Computed values

compound & symmetry & functional & remark & energy of mixing from TiNb4C4 and TiTa4C4 in the I4/m structure [meV/atom] \\
\hline
TiTa$_3$NbC$_4$ & Cm, monoclinic & OFR2 & doubtful: it includes the strain energy of another functional's geometry & -1.858 \\
TiTaNb$_3$C$_4$ & Cm, monoclinic & HSE06 & doubtful: it includes the strain energy of another functional's geometry & -1.775 \\